Simulation summary

- V₃Mo₆Cr₂ (C2/m): DFT (r2SCAN) states at the Fermi level 0.58 per eV per atom
- Mg₆PdCu₂ (Immm): DFT (r2SCAN) reflectance (450 nm) 76 %, reflectance (550 nm) 80 %, reflectance (633 nm) 82 %, reflectance (650 nm) 82 %
- MoPd₈ (I4/mmm): DFT (r2SCAN) volume 14.9 Å³ per atom
- rocksalt terbium antimonide: r2SCAN+rVV10 absorption of a small sphere in water (400 to 700 nm) 13 μm²/μm³, absorption of a small sphere in water (700 to 1350 nm) 5.3 μm²/μm³